Simulation summary

compound & symmetry & functional & average plasma frequency (r2SCAN) [eV] \\
\hline
GaS2 & R3m, No. 160 & r2SCAN, from the Fermi surface & 2.59 \\
AlS2 & R3m, No. 160 & r2SCAN, from the Fermi surface & 4.46 \\